Simulation summary

When one W adatom on surface-alloyed Cu(100) (top-layer atomic ratio W:Cu = 1:3) is calculated with RPBE (remark: not checked against measurements; the adatom is metastable, as it's lower once it enters or rearranges the surface; it may sink or react before it hops; the adatom is partly embedded, or the surface buckles under it; the added element's arrangement is assumed), the surface exchange barrier is 0.220 eV.

We ran PBEsol on a single W adatom on two layers of pseudomorphic Ag on Ru(0001) (remark: not checked against measurements; the adatom is metastable, as it's lower once it enters or rearranges the surface; it may sink or react before it hops; the adatom is partly embedded, or the surface buckles under it; probably depends on the cell's size; the added element's arrangement is assumed) and found that its surface exchange barrier is 0.599 eV.